First-principles data

| Formula | Symmetry | Functional | Electron effective mass [electron masses] |
|---|---|---|---|
| MgCd2ZnS2O2 | Pm, #6 | LDA | 0.16 |
| SrHOBr | P63mc, #186 | LDA | 0.34 |